Calculated properties

rVV10 gives 3R-Ta2CS2 (space group R-3m) a density of states N(E) averaged over approximately E_F ± 0.2 eV of 0.286 states/eV per atom.